DFT results

Task: estimate the PBEsol ΔSCF on r2SCAN+rVV10 geometries result for an O atom (in CH3AlClO3; bonded to 2 O; accepting an H bond from O) of the adsorbed product of the step O-AlMeCl* + O3 → O-AlCl(OOOMe)* (earlier: AlMe2Cl monomer binds at O-H and loses Me as CH4) on hydroxylated α-Al2O3(0001) slab carrying 15.3 bridging OH groups per square nanometer of surface (coverage 0.73 per nm²) (remark: its lab check passed, but had no case like this; the product may have lower forms; less sure, as electrons probably drifted into a level that the hole pulls down).
Answer: O 1s binding energy (referenced to the vacuum level of the adsorbate-free surface, calibrated to one measured line) 538.76 eV and O 1s CLS relative to the substrate component 4.42 eV

Q: What does BEEF-vdW on rev-vdW-DF2 geometries give for an ordered monolayer of the phosphonic acid C6H7O3P (R-PO(OH)2 → RPO3H* + ½ H2, R = phenyl) on bare TiC(100) (4.29 molecules per nm², 2 per cell) (remark: not checked against measurements)?
A: The per-molecule reaction energy ΔE_r (from the uncoated surface and gaseous reactant, ΔE_r < 0 favorable) is -1.47 eV and the bare-surface work function Φ_0 is 4.65 eV.